Na3Sc4NbO6N2 in R-3m by r²SCAN+rVV10 -> formation energy per atom -2.82 eV per atom
Mg2Mo3O8 in P63mc, temperature: 300 by Boltzmann equation in r²SCAN -> average κL (r2SCAN, 300 K) 19.0 W/mK, lowest directional κL at room temperature (r2SCAN, phonon BTE) 12.16 W/mK, r2SCAN Boltzmann-transport lattice thermal conductivity anisotropy (highest/lowest direction) at room temperature 1.85, mean relative phonon linewidth at room temperature (BTE, r2SCAN) 0.78 %, wave-like tunneling fraction of the lattice thermal conductivity at room temperature from the Boltzmann transport equation with r2SCAN 1.84 %